At the r2SCAN+rVV10 level, C15H12CdN4O4 (space group P-1) shows an electron effective mass at 13° from the b axis of 9.2 mₑ, an electron effective mass at 27° from [111] of 22 mₑ and an electron effective mass at 6° from [10−1] of 37 mₑ.